Relaxed structures from a DFT study of Fe in place of Ti paired with a vacancy of O at the 180° domain wall on (110) in tetragonal PbTiO3

They can include metastable forms and reference structures, such as a clean host or a free molecule. Learned potentials proposed many of the starting structures, and made any amorphous part.

The defect with the wall at one place (FeO131Pb44Ti43, charge +1, net moment 5 μB), relaxed in r2SCAN+rVV10:
219
Lattice="8.2658 5.5229 0 -8.2658 5.5229 0 -0.0016 2.7615 30.3827" pbc="T T T"
O -2.075 2.483 0.031
O 2.058 2.482 0.033
O -2.075 8.006 0.034
O 2.06 8.005 0.034
Pb -0.277 1.224 1.435
O -4.057 3.881 1.4
Ti -2.255 3.942 1.374
O 0.076 3.881 1.4
Ti 1.878 3.942 1.375
O 4.209 3.881 1.405
Pb -4.41 6.747 1.435
Pb -0.276 6.748 1.435
Pb 3.857 6.748 1.434
O 0.076 9.403 1.403
Ti -2.257 9.464 1.376
Ti 1.877 9.464 1.375
O -1.938 2.527 2.777
O 2.194 2.527 2.778
O -6.08 5.295 2.758
O -1.947 5.295 2.758
O 2.185 5.295 2.758
O 6.319 5.295 2.759
O -1.938 8.051 2.778
O 2.195 8.05 2.778
O 0.1 1.151 4.119
Pb -4.493 3.928 4.134
Pb -0.36 3.928 4.134
Pb 3.773 3.928 4.134
Ti -6.389 6.685 4.147
O -4.033 6.675 4.119
Ti -2.256 6.685 4.147
O 0.1 6.675 4.119
Ti 1.877 6.685 4.147
O 4.233 6.674 4.119
Ti 6.01 6.685 4.147
Pb -0.36 9.451 4.135
O -1.941 2.524 5.538
O 2.192 2.524 5.539
O -6.073 5.286 5.52
O -1.94 5.286 5.521
O 2.192 5.286 5.52
O 6.325 5.286 5.521
O -1.941 8.047 5.539
O 2.192 8.047 5.539
Pb -0.359 1.166 6.915
O -4.032 3.913 6.94
Ti -2.254 3.923 6.906
O 0.101 3.913 6.939
Ti 1.879 3.923 6.906
O 4.234 3.914 6.94
Pb -4.492 6.689 6.915
Pb -0.359 6.689 6.916
Pb 3.774 6.689 6.915
Ti -2.254 9.446 6.906
O 0.101 9.437 6.94
Ti 1.879 9.446 6.906
O -1.943 2.535 8.3
O 2.19 2.536 8.3
O -6.068 5.289 8.281
O -1.935 5.289 8.282
O 2.197 5.289 8.281
O 6.331 5.289 8.281
O -1.944 8.059 8.301
O 2.189 8.059 8.3
Pb -4.406 3.981 9.615
Pb -0.273 3.981 9.614
Pb 3.859 3.98 9.614
Pb -0.273 9.504 9.614
O 0.08 1.122 9.656
O -4.052 6.645 9.659
O 0.081 6.645 9.658
O 4.213 6.646 9.653
Ti -6.385 6.701 9.678
Ti -2.252 6.701 9.679
Ti 1.882 6.701 9.678
Ti 6.013 6.701 9.677
O -6.202 5.248 11.027
O -2.071 5.25 11.03
O 2.062 5.249 11.028
O 6.194 5.249 11.028
O -2.097 2.482 11.088
O 2.037 2.48 11.089
O -2.099 8.003 11.091
O 2.035 8.004 11.089
Ti -1.914 3.936 12.412
Ti 2.217 3.937 12.412
Pb 0.241 6.745 12.448
Ti -1.914 9.463 12.413
Ti 2.219 9.463 12.413
O -0.115 3.879 12.453
O 4.016 3.877 12.457
Pb -8.031 6.743 12.457
Pb -3.897 6.745 12.452
Pb 4.378 6.741 12.458
O -0.115 9.401 12.453
O 4.017 9.403 12.457
O 1.893 2.523 13.83
O -2.225 5.288 13.819
O 1.907 5.289 13.817
O -2.234 8.046 13.833
O 1.898 8.047 13.832
O 6.032 8.046 13.831
O -2.225 10.812 13.817
O 1.903 10.813 13.815
Pb 0.313 3.918 15.178
Ti -6.07 6.679 15.181
O -4.284 6.671 15.194
Ti -1.921 6.678 15.169
O -0.144 6.671 15.196
Ti 2.215 6.679 15.171
O 3.992 6.671 15.172
Ti 6.339 6.68 15.192
Pb 0.313 9.447 15.178
Pb 4.447 9.43 15.172
Pb -3.818 9.458 15.173
O -0.144 12.194 15.187
O -2.27 5.296 16.582
O 1.889 5.296 16.583
O -6.37 8.043 16.595
O -2.267 8.039 16.589
O 1.892 8.038 16.591
O 6.017 8.049 16.591
O -2.252 10.809 16.584
O 1.893 10.814 16.587
Pb -3.889 6.673 17.803
O -0.157 3.915 17.935
Pb 0.33 6.674 17.906
Pb 4.462 6.674 17.941
O -0.158 9.428 17.934
Pb 0.283 12.196 17.902
Ti -1.92 3.937 17.965
Ti 2.193 3.934 17.968
O -4.298 9.434 18.009
Ti -1.921 9.41 17.964
Ti 2.193 9.412 17.969
O 3.968 9.431 18.009
O 1.825 5.289 19.348
O 1.823 8.055 19.349
O 6.06 8.06 19.343
O -2.206 10.807 19.341
O -2.196 5.318 19.368
O -6.417 8.05 19.357
O -2.197 8.026 19.368
O 1.85 10.818 19.355
Pb 0.302 3.905 20.717
Ti -6.215 6.674 20.716
O -4.307 6.672 20.719
Ti -2.487 6.675 20.717
Fe 2.309 6.674 20.718
O 4.145 6.671 20.721
Ti 6.354 6.674 20.718
Pb 4.399 9.266 20.717
Pb 0.301 9.441 20.717
Pb -3.868 9.606 20.717
O -0.104 12.195 20.721
O -2.197 5.318 22.074
O 1.825 5.29 22.092
O -6.418 8.049 22.085
O -2.199 8.024 22.073
O 1.821 8.054 22.09
O 6.059 8.058 22.099
O -2.206 10.807 22.1
O 1.849 10.818 22.087
O -4.3 9.433 23.432
O 3.966 9.429 23.432
Ti -1.923 3.938 23.47
O -0.159 3.914 23.506
Ti 2.191 3.934 23.467
Pb 0.328 6.676 23.53
Pb 4.46 6.675 23.491
Ti -1.923 9.411 23.471
O -0.16 9.426 23.507
Ti 2.191 9.414 23.466
Pb 0.282 12.197 23.529
Pb -3.888 6.676 23.63
O -6.372 8.042 24.846
O 1.888 8.037 24.849
O -2.273 5.295 24.859
O 1.885 5.294 24.858
O -2.271 8.038 24.852
O 6.014 8.049 24.85
O -2.255 10.807 24.858
O 1.89 10.811 24.855
O -4.288 6.67 26.248
O -0.148 6.67 26.244
Ti 6.334 6.682 26.242
Pb 0.309 3.921 26.254
Ti -6.074 6.681 26.254
Ti -1.926 6.679 26.267
Ti 2.21 6.68 26.265
O 3.988 6.67 26.269
Pb 4.443 9.433 26.26
Pb -3.822 9.461 26.26
Pb 0.309 9.451 26.253
O -0.149 12.193 26.254
O -2.23 5.288 27.622
O 1.902 5.288 27.624
O -6.378 8.043 27.611
O -2.239 8.044 27.608
O 1.893 8.045 27.609
O 6.026 8.044 27.61
O -2.23 10.811 27.625
O 1.898 10.813 27.627
Ti -1.92 3.939 29.023
O -0.121 3.876 28.988
Pb 4.37 6.748 28.974
Pb -3.905 6.753 28.981
Pb 0.233 6.753 28.985
O -4.256 9.397 28.984
O -0.121 9.398 28.989
O 4.011 9.4 28.984
Ti -6.056 9.463 29.023
Ti -1.92 9.466 29.023
Ti 2.212 9.466 29.022
Pb 0.227 12.273 28.975
O -2.106 8.001 30.349
O -6.236 8.001 30.351
O 2.027 8.001 30.35
O 6.162 8.003 30.352

The defect with the wall at one place (FeO131Pb44Ti43, charge +1, net moment 5 μB), relaxed in r2SCAN+rVV10:
219
Lattice="8.2658 5.5229 0 -8.2658 5.5229 0 -0.0016 2.7615 30.3827" pbc="T T T"
O -2.084 2.484 0.036
O 2.049 2.484 0.033
O -2.081 8.006 0.038
O 2.048 8.006 0.034
Pb -0.286 1.219 1.411
O -4.064 3.88 1.402
Ti -2.266 3.937 1.362
O 0.067 3.879 1.404
Ti 1.867 3.936 1.363
O 4.202 3.88 1.402
Pb -4.426 6.741 1.413
Pb -0.284 6.745 1.399
Pb 3.849 6.743 1.408
O 0.068 9.403 1.404
Ti -2.266 9.463 1.363
Ti 1.867 9.463 1.364
O -1.945 2.523 2.78
O 2.186 2.524 2.776
O -6.089 5.29 2.761
O -1.953 5.288 2.77
O 2.178 5.291 2.76
O 6.312 5.291 2.766
O -1.943 8.049 2.784
O 2.186 8.046 2.774
O 0.09 1.148 4.132
Pb -4.498 3.929 4.13
Pb -0.356 3.917 4.124
Pb 3.768 3.914 4.129
Ti -6.394 6.68 4.139
O -4.033 6.672 4.124
Ti -2.256 6.679 4.12
O 0.099 6.671 4.144
Ti 1.879 6.679 4.122
O 4.23 6.671 4.129
Ti 6.01 6.68 4.132
Pb -0.356 9.451 4.124
O -1.949 2.526 5.545
O 2.2 2.521 5.532
O -6.063 5.292 5.524
O -1.923 5.301 5.542
O 2.21 5.29 5.521
O 6.319 5.285 5.537
O -1.925 8.034 5.549
O 2.208 8.046 5.527
Pb -0.353 6.675 6.832
Pb 3.782 6.675 6.827
Pb -0.339 1.152 6.873
O -4.003 3.924 6.938
Ti -2.237 3.92 6.907
O 0.099 3.908 6.894
Ti 1.866 3.93 6.918
O 4.262 3.895 6.938
Pb -4.516 6.675 6.861
Ti -2.237 9.427 6.906
O 0.099 9.432 6.894
Ti 1.867 9.417 6.918
O -1.9 2.536 8.305
O 2.176 2.526 8.291
O -6.09 5.295 8.29
O -1.869 5.322 8.325
O 2.17 5.286 8.285
O 6.366 5.283 8.303
O -1.867 8.02 8.326
O 2.172 8.059 8.286
O 0.076 1.148 9.669
Pb -0.342 3.865 9.67
Pb 3.753 3.87 9.671
Pb -4.513 3.953 9.671
Ti -6.407 6.674 9.669
O -4.105 6.672 9.669
Ti -2.358 6.673 9.669
Fe 2.324 6.673 9.669
O 4.267 6.671 9.669
Ti 6.079 6.673 9.669
Pb -0.342 9.481 9.669
O -1.9 2.536 11.033
O 2.175 2.526 11.047
O -6.091 5.295 11.049
O -1.87 5.321 11.012
O 6.365 5.283 11.034
O -1.868 8.019 11.011
O 2.169 5.285 11.053
O 2.172 8.059 11.052
O -4.004 3.923 12.4
Ti -2.238 3.92 12.432
O 0.098 3.907 12.444
Ti 1.865 3.93 12.421
O -4.004 9.417 12.399
Ti -2.238 9.428 12.433
O 0.098 9.432 12.444
Ti 1.866 9.417 12.421
Pb -4.516 6.675 12.479
Pb -0.353 6.676 12.506
Pb 3.781 6.675 12.514
Pb 7.926 6.675 12.467
O -1.924 5.3 13.796
O 2.209 5.289 13.817
O -6.067 8.043 13.806
O -1.927 8.032 13.787
O 2.207 8.045 13.81
O 6.315 8.047 13.792
O -1.948 10.807 13.8
O 2.202 10.814 13.814
Pb -0.357 3.917 15.216
Pb 3.767 3.914 15.211
Ti -6.395 6.679 15.2
O -4.035 6.671 15.214
Ti -2.257 6.679 15.218
O 0.097 6.67 15.194
Ti 1.877 6.679 15.217
O 4.229 6.671 15.209
Ti 6.009 6.68 15.207
Pb -0.357 9.451 15.216
Pb 3.766 9.452 15.21
O 0.089 12.193 15.205
O -1.955 5.287 16.567
O 2.175 5.29 16.577
O -6.082 8.046 16.562
O -1.945 8.049 16.553
O 2.184 8.046 16.564
O 6.319 8.045 16.556
O -1.956 10.813 16.571
O 2.175 10.813 16.576
O 0.065 3.879 17.933
Pb -4.428 6.741 17.926
Pb -0.286 6.745 17.942
Pb 3.847 6.743 17.932
O -4.067 9.402 17.935
O 0.065 9.403 17.934
O 4.199 9.402 17.935
Pb -0.288 12.266 17.929
Ti -2.268 3.937 17.977
Ti 1.864 3.936 17.976
Ti -2.268 9.462 17.976
Ti 1.865 9.463 17.976
O -6.22 8.006 19.305
O -2.083 8.005 19.298
O 2.045 8.006 19.304
O 6.179 8.005 19.3
O 2.019 5.249 19.363
O -2.111 5.25 19.358
O -2.113 10.773 19.361
O 2.021 10.772 19.364
O -4.263 6.646 20.736
O -0.132 6.646 20.732
O 4.002 6.645 20.734
Ti -6.063 6.701 20.71
Ti -1.933 6.701 20.71
Ti 2.201 6.7 20.709
Ti 6.335 6.701 20.71
O -0.132 12.169 20.735
Pb 0.224 3.979 20.773
Pb -3.911 9.504 20.771
Pb 0.224 9.503 20.773
Pb 4.355 9.503 20.772
O -2.248 5.289 22.107
O 1.884 5.288 22.108
O -6.373 8.057 22.091
O -2.24 8.058 22.089
O 1.892 8.057 22.091
O 6.025 8.058 22.089
O -2.249 10.812 22.108
O 1.885 10.812 22.109
O -0.153 3.912 23.45
O -4.285 9.436 23.449
O -0.154 9.436 23.45
O 3.98 9.436 23.449
Ti -1.93 3.924 23.482
Ti 2.203 3.923 23.482
Pb -3.826 6.69 23.471
Pb 0.307 6.69 23.471
Pb 4.44 6.69 23.471
Ti -1.93 9.447 23.482
Ti 2.203 9.446 23.482
Pb 0.307 12.213 23.471
O -2.245 5.286 24.869
O 1.888 5.286 24.869
O -6.377 8.047 24.851
O -2.245 8.047 24.851
O 1.888 8.047 24.851
O 6.021 8.047 24.851
O -2.245 10.809 24.869
O 1.888 10.808 24.869
Ti -6.062 6.685 26.24
Ti -1.93 6.685 26.24
Ti 2.203 6.685 26.24
Ti 6.336 6.685 26.24
Pb 0.307 3.928 26.252
O -4.285 6.674 26.271
O -0.153 6.674 26.27
O 3.98 6.674 26.271
Pb -3.826 9.452 26.252
Pb 0.308 9.451 26.252
Pb 4.44 9.452 26.252
O -0.153 12.197 26.27
O -2.24 5.296 27.63
O 1.893 5.296 27.629
O -6.381 8.051 27.611
O -2.247 8.05 27.613
O 1.884 8.05 27.612
O 6.018 8.051 27.612
O -2.239 10.819 27.631
O 1.892 10.819 27.63
Pb 0.225 12.264 28.95
Ti -1.93 3.939 29.011
O -0.131 3.884 28.985
Pb -3.909 6.741 28.951
Pb 0.225 6.741 28.95
Pb 4.355 6.742 28.951
O -4.262 9.407 28.984
O -0.131 9.407 28.989
O 4.003 9.407 28.986
Ti -6.062 9.462 29.011
Ti -1.932 9.463 29.012
Ti 2.202 9.462 29.012
O -6.243 8.011 30.356
O -2.11 8.012 30.362
O 2.02 8.01 30.357
O 6.154 8.011 30.359

The defect with the wall at one place (FeO131Pb44Ti43, charge +1, net moment 5 μB), relaxed in r2SCAN+rVV10:
219
Lattice="8.2658 5.5229 0 -8.2658 5.5229 0 -0.0016 2.7615 30.3827" pbc="T T T"
O -2.089 2.478 0.044
O 2.044 2.478 0.043
O -2.09 8.001 0.043
O 2.045 8.001 0.044
Pb -0.291 1.231 1.409
O -4.073 3.877 1.411
Ti -2.272 3.944 1.362
O 0.06 3.877 1.41
Ti 1.861 3.944 1.362
O 4.193 3.878 1.411
Pb -4.423 6.754 1.409
Pb -0.291 6.753 1.409
Pb 3.842 6.754 1.407
O 0.06 9.4 1.409
Ti -2.271 9.467 1.362
Ti 1.861 9.467 1.362
O -1.952 2.527 2.787
O 2.181 2.527 2.787
O -6.094 5.291 2.766
O -1.96 5.291 2.766
O 2.172 5.29 2.769
O 6.305 5.291 2.766
O -1.952 8.05 2.786
O 2.18 8.051 2.788
O 0.09 1.149 4.131
Pb -4.499 3.931 4.112
Pb -0.369 3.931 4.114
Pb 3.768 3.931 4.111
Ti -6.398 6.684 4.133
O -4.044 6.672 4.127
Ti -2.267 6.685 4.133
O 0.09 6.672 4.131
Ti 1.868 6.686 4.133
O 4.222 6.672 4.132
Ti 6 6.685 4.135
Pb -0.369 9.453 4.115
O 2.187 2.518 5.549
O -6.078 5.284 5.526
O -1.949 5.284 5.527
O 2.191 5.287 5.532
O 6.318 5.284 5.528
O -1.95 8.039 5.548
O -1.947 2.516 5.55
O 2.192 8.039 5.551
Pb -0.363 1.17 6.883
Ti -2.255 3.929 6.899
O 0.1 3.911 6.937
Ti 1.875 3.926 6.89
Pb -4.491 6.694 6.889
Pb -0.37 6.696 6.89
Pb 3.774 6.696 6.884
Ti -2.257 9.448 6.899
O 0.098 9.432 6.933
Ti 1.873 9.449 6.894
O -4.033 3.911 6.953
O 4.232 3.909 6.951
O -1.941 2.529 8.311
O 2.179 2.533 8.312
O -6.076 5.287 8.286
O -1.929 5.285 8.287
O 2.197 5.281 8.295
O 6.337 5.286 8.286
O -1.94 8.055 8.31
O 2.18 8.054 8.315
Pb -4.408 4.023 9.598
Pb -0.273 4.008 9.602
Pb 3.86 3.988 9.61
Pb -0.282 9.515 9.606
O 0.08 1.118 9.703
O -4.06 6.636 9.651
O 0.086 6.633 9.701
O 4.222 6.63 9.693
Ti -6.373 6.714 9.662
Ti -2.257 6.711 9.68
Ti 1.889 6.698 9.654
Ti 6.042 6.71 9.672
O -6.177 5.224 11.018
O -2.081 5.224 11.027
O 2.131 5.23 11.042
O 6.218 5.22 11.021
O -2.105 2.453 11.105
O 2.05 2.454 11.107
O 2.102 7.949 11.124
O -2.096 7.979 11.107
Pb 4.117 6.83 12.235
Pb 0.204 1.291 12.384
Ti -1.907 3.925 12.418
O -0.104 3.866 12.398
Ti 2.22 3.918 12.444
Pb 0.157 6.79 12.384
O -0.083 9.363 12.412
Ti -1.893 9.515 12.438
Ti 2.187 9.525 12.437
O 4.031 3.839 12.527
Pb -3.867 6.779 12.459
O 4.013 9.363 12.52
O 1.81 2.514 13.84
O -2.163 5.264 13.816
O 1.9 5.277 13.831
O -2.157 8.031 13.827
O 1.88 8.028 13.846
O 1.861 10.8 13.819
O 6.178 8.007 13.875
O -2.085 10.805 13.868
O -4.107 6.662 15.148
O 3.993 6.668 15.143
Pb 0.316 3.928 15.179
Pb -3.862 4.099 15.172
Fe -5.949 6.686 15.194
Ti -1.895 6.679 15.189
O -0.078 6.658 15.184
Ti 2.068 6.683 15.171
Ti 5.813 6.694 15.153
Pb -3.825 9.299 15.196
Pb 0.317 9.434 15.193
O -2.201 5.274 16.574
O 1.876 5.287 16.57
O -6.42 8.046 16.581
O -2.189 8.04 16.583
O 1.876 8.037 16.571
O 6.073 7.999 16.575
O -2.192 10.824 16.557
O 1.844 10.809 16.56
Ti -1.917 3.885 17.934
Ti 2.206 3.896 17.928
O -4.284 9.422 17.919
O 3.976 9.433 17.919
Ti -1.909 9.468 17.936
Ti 2.203 9.454 17.936
O -0.152 3.901 17.986
Pb -3.792 6.677 17.974
Pb 0.3 6.67 17.997
O -0.144 9.434 17.979
Pb 0.337 12.204 18.007
Pb 4.407 6.676 18.075
O -2.249 5.287 19.335
O 1.896 5.29 19.337
O -6.378 8.046 19.338
O 5.998 8.047 19.343
O -2.249 8.054 19.336
O 1.896 8.053 19.334
O -2.259 10.818 19.338
O 1.892 10.821 19.332
Pb 0.31 3.918 20.71
Ti -6.049 6.677 20.73
O -4.278 6.674 20.72
Ti -1.922 6.676 20.71
O -0.148 6.673 20.711
Ti 2.205 6.674 20.719
O 3.981 6.671 20.706
Ti 6.346 6.676 20.734
Pb -3.821 9.423 20.716
Pb 0.311 9.431 20.715
Pb 4.444 9.448 20.718
O -0.149 12.197 20.7
O -2.244 5.294 22.101
O 1.887 5.297 22.104
O -6.375 8.054 22.099
O -2.244 8.054 22.099
O 1.886 8.053 22.1
O 6.023 8.053 22.1
O -2.242 10.818 22.1
O 1.89 10.817 22.099
Ti -1.92 3.918 23.482
O -0.152 3.912 23.484
Ti 2.212 3.918 23.481
Pb -3.821 6.678 23.475
Pb 0.307 6.677 23.474
Pb 4.439 6.678 23.479
O -4.286 9.437 23.48
Ti -1.921 9.436 23.482
O -0.153 9.436 23.482
Ti 2.211 9.436 23.481
O 3.979 9.434 23.481
Pb 0.311 12.201 23.482
O -2.246 5.291 24.868
O 1.887 5.291 24.868
O -6.377 8.049 24.858
O -2.243 8.05 24.858
O 1.889 8.05 24.858
O 6.02 8.049 24.857
O -2.248 10.815 24.866
O 1.886 10.815 24.866
Pb 0.304 3.929 26.241
Ti -6.063 6.685 26.242
Ti -1.93 6.685 26.243
Ti 2.201 6.685 26.242
Ti 6.334 6.685 26.241
Pb -3.829 9.452 26.241
Pb 0.304 9.452 26.241
Pb 4.437 9.451 26.241
O -4.285 6.675 26.272
O -0.152 6.675 26.272
O 3.98 6.675 26.27
O -0.153 12.198 26.268
O -2.239 5.296 27.633
O 1.893 5.296 27.633
O -6.383 8.048 27.616
O -2.249 8.048 27.617
O 1.884 8.048 27.618
O 6.016 8.048 27.616
O -2.239 10.818 27.632
O 1.893 10.819 27.632
Pb -3.916 6.753 28.948
Pb 0.218 6.752 28.948
Pb 4.351 6.752 28.948
Pb 0.217 12.276 28.948
Ti -1.935 3.944 29.011
O -0.135 3.88 28.993
O -4.268 9.403 28.991
O -0.135 9.404 28.992
O 3.998 9.403 28.992
Ti -6.068 9.467 29.011
Ti -1.935 9.467 29.011
Ti 2.198 9.467 29.011
O -6.253 8.006 30.359
O -2.12 8.007 30.359
O 2.013 8.007 30.361
O 6.145 8.006 30.359

The defect with the wall at one place (FeO131Pb44Ti43, charge +1, net moment 5 μB), relaxed in r2SCAN+rVV10:
219
Lattice="8.2658 5.5229 0 -8.2658 5.5229 0 -0.0016 2.7615 30.3827" pbc="T T T"
O -2.076 2.479 0.035
O 2.057 2.479 0.034
O -2.076 8.003 0.034
O 2.056 8.002 0.034
Pb -0.28 1.23 1.423
O -4.062 3.876 1.401
Ti -2.261 3.942 1.369
O 0.071 3.876 1.402
Ti 1.871 3.942 1.369
O 4.204 3.876 1.401
Pb -4.415 6.752 1.423
Pb -0.28 6.752 1.422
Pb 3.851 6.752 1.423
O 0.071 9.399 1.402
Ti -2.261 9.465 1.369
Ti 1.871 9.465 1.369
O -1.945 2.523 2.779
O 2.187 2.522 2.777
O -6.089 5.289 2.762
O -1.956 5.289 2.763
O 2.177 5.29 2.761
O 6.31 5.289 2.764
O -1.945 8.045 2.777
O 2.187 8.045 2.776
O 0.093 1.149 4.126
Pb -4.497 3.926 4.131
Pb -0.363 3.927 4.131
Pb 3.769 3.927 4.131
Ti -6.395 6.682 4.139
O -4.04 6.672 4.122
Ti -2.262 6.682 4.137
O 0.092 6.672 4.122
Ti 1.87 6.682 4.138
O 4.226 6.672 4.123
Ti 6.003 6.682 4.138
Pb -0.363 9.449 4.131
O -1.947 2.522 5.541
O 2.186 2.523 5.536
O -6.077 5.29 5.527
O -1.945 5.29 5.529
O 2.188 5.29 5.526
O 6.323 5.292 5.532
O -1.949 8.046 5.538
O 2.185 8.046 5.535
Pb -0.363 1.154 6.894
O -4.035 3.911 6.915
Ti -2.267 3.916 6.898
O 0.096 3.912 6.916
Ti 1.866 3.916 6.898
O 4.231 3.913 6.915
Pb -4.495 6.677 6.897
Pb -0.364 6.677 6.901
Pb 3.766 6.677 6.901
Ti -2.267 9.435 6.898
O 0.096 9.435 6.916
Ti 1.866 9.436 6.898
O -1.938 2.536 8.304
O 2.193 2.535 8.294
O -6.074 5.294 8.29
O -1.942 5.295 8.294
O 2.19 5.295 8.29
O 6.326 5.292 8.301
O -1.941 8.056 8.298
O 2.192 8.057 8.293
Pb -0.36 9.431 9.65
O 0.104 1.152 9.691
Pb -4.499 3.906 9.654
Pb -0.359 3.918 9.65
Pb 3.767 3.92 9.654
Ti -6.39 6.675 9.655
O -4.035 6.675 9.673
Ti -2.265 6.675 9.664
O 0.089 6.675 9.677
Ti 1.862 6.675 9.666
O 4.236 6.675 9.677
Ti 6.006 6.675 9.656
O -6.058 5.293 11.049
O 2.195 5.293 11.048
O 2.195 8.056 11.05
O -1.924 2.519 11.074
O 2.208 2.534 11.051
O -1.955 5.285 11.062
O 6.342 5.308 11.072
O -1.956 8.064 11.063
Ti -2.23 3.909 12.444
O 0.085 3.912 12.444
Ti 1.86 3.893 12.446
Pb -4.494 6.675 12.374
Pb -0.356 6.675 12.406
Pb 3.738 6.675 12.37
Pb 7.901 6.675 12.369
Ti -2.231 9.441 12.443
O 0.085 9.438 12.444
Ti 1.86 9.457 12.446
O -4.008 3.888 12.501
O -4.009 9.462 12.501
O -1.922 5.282 13.822
O 2.155 5.293 13.809
O -6.094 8.065 13.811
O -1.921 8.069 13.822
O 2.155 8.058 13.809
O 2.172 10.808 13.81
O 6.392 8.023 13.86
O -1.875 10.851 13.86
Pb 3.82 3.953 15.11
Pb 3.82 9.396 15.11
Pb -0.278 3.982 15.162
Fe -5.948 6.675 15.236
O -4.035 6.675 15.2
Ti -2.178 6.675 15.237
O 0.027 6.675 15.168
Ti 1.85 6.675 15.209
O 4.105 6.675 15.179
Ti 5.87 6.675 15.208
Pb -0.279 9.367 15.162
O 6.212 8.034 16.545
O -2.054 10.84 16.546
O -2.053 5.29 16.558
O 1.997 5.292 16.557
O -6.352 8.05 16.565
O -2.053 8.061 16.557
O 1.997 8.059 16.556
O 1.914 10.824 16.566
Ti -1.92 3.885 17.944
Ti 2.197 3.9 17.919
O -4.275 9.424 17.92
Ti 2.197 9.449 17.919
O 3.991 9.449 17.92
Ti -1.92 9.464 17.944
O -0.138 3.921 18.002
Pb 0.24 6.675 18.047
O -0.138 9.43 18.002
Pb 0.339 12.197 17.999
Pb -3.851 6.675 18.076
Pb 4.342 6.674 18.092
O -2.252 5.3 19.327
O 1.901 5.298 19.329
O -6.37 8.046 19.333
O -2.252 8.05 19.326
O 6 8.05 19.329
O 1.901 8.051 19.327
O -2.266 10.822 19.331
O 1.895 10.826 19.335
Pb 0.317 3.911 20.713
Ti -6.057 6.675 20.732
O -4.276 6.675 20.684
Ti -1.924 6.675 20.731
O -0.145 6.675 20.681
Ti 2.2 6.675 20.721
O 3.982 6.675 20.679
Ti 6.347 6.675 20.727
Pb -3.825 9.434 20.729
Pb 0.317 9.439 20.713
Pb 4.44 9.439 20.728
O -0.146 12.198 20.681
O -2.238 5.296 22.092
O 1.892 5.297 22.096
O -6.372 8.055 22.093
O -2.24 8.056 22.089
O 1.89 8.055 22.093
O 6.025 8.056 22.087
O -2.239 10.819 22.09
O 1.895 10.82 22.097
Ti -1.915 3.913 23.486
O -0.148 3.911 23.479
Ti 2.216 3.916 23.485
Pb -3.818 6.677 23.499
Pb 0.317 6.677 23.494
Pb 4.447 6.677 23.492
O -4.281 9.436 23.473
Ti -1.915 9.438 23.486
O -0.148 9.436 23.479
Ti 2.216 9.435 23.485
O 3.984 9.434 23.473
Pb 0.316 12.2 23.497
O -2.238 8.046 24.849
O 6.028 8.045 24.848
O -2.242 5.291 24.858
O 1.892 5.291 24.86
O -6.37 8.046 24.851
O 1.896 8.046 24.851
O -2.242 10.815 24.857
O 1.892 10.814 24.86
Ti -6.054 6.682 26.249
Ti -1.921 6.682 26.25
Ti 2.212 6.682 26.25
Ti 6.343 6.682 26.249
Pb 0.313 3.926 26.253
O -4.276 6.672 26.261
O -0.144 6.672 26.262
O 3.99 6.672 26.261
Pb -3.82 9.45 26.253
Pb 0.313 9.45 26.253
Pb 4.445 9.449 26.253
O -0.144 12.195 26.261
O -2.228 5.29 27.624
O 1.906 5.29 27.625
O -6.371 8.045 27.61
O -2.238 8.045 27.609
O 1.895 8.045 27.61
O 6.028 8.045 27.609
O -2.228 10.812 27.623
O 1.905 10.813 27.625
Ti -1.922 3.943 29.017
O -0.122 3.876 28.987
Pb -3.903 6.753 28.964
Pb 0.23 6.753 28.964
Pb 4.363 6.753 28.965
O -4.255 9.398 28.985
O -0.122 9.398 28.986
O 4.011 9.399 28.986
Ti -6.055 9.465 29.017
Ti -1.922 9.466 29.017
Ti 2.211 9.466 29.017
Pb 0.231 12.276 28.964
O -6.241 8.002 30.352
O -2.108 8.002 30.352
O 2.025 8.002 30.352
O 6.158 8.002 30.353
